We ran DFT-r2SCAN on Y8Sc (I4/mmm) and found that its largest sphere-integrated spin magnetisation is 0.40 Bohr magnetons.
When the titanium oxide Ti3O5 (C2/m) is calculated with r2SCAN+U, the largest sphere-integrated spin magnetisation is 0.60 Bohr magnetons.